- α-cristobalite SiO2(101) with 4.9 single silanols per nm², band of the Si-O stretch of O bonded to Hf and Si (mixed with the Hf-O stretch of O bonded to Hf and Si; one mode per cell) at the reacting site before the step O-HfCl2(OH)* + H2O → O-HfCl(OH)2* + HCl (earlier: HfCl4 binds at O-H and loses Cl as HCl, then H2O replaces the grafted group's Cl with OH, releasing HCl), 1.6 nm² cell: PBEsol average length of the bonds undergoing the stretching vibration 1.632 Å